orthorhombic ordered CuGa$_{0.5}$Al$_{0.5}$Se$_2$ (space group No. 39) (ε$_{biax}$ = +1.2% in the (001) plane) was studied in r2SCAN, where its length of lattice vector a equals 8.014 angstrom, its unit cell dimension b equals 8.030 angstrom, its cell parameter along the c axis equals 10.96 angstrom, its mass density equals 5.085 g/cm3, its average nearest-neighbor distance equals 2.390 angstrom and its shortest bond length from Ga to its first coordination sphere equals 2.403 angstrom.
NbPt2 (space group Immm) was studied in PBEsol, where its shear sound speed (polycrystalline) equals 2.682 km/s and its Debye temperature from elastic wave velocities equals 357.6 K.
monoclinic ordered MgS$_{0.5}$Se$_{0.5}$ (space group No. 15) was studied in PBEsol, where its ΔE relative to the Pmmn configuration equals 0.211 meV per atom.
Within PET-OMat-S (machine-learned potential), MnRuSi2 (space group P21) is found to have a V/N of 12.5 Å3/atom.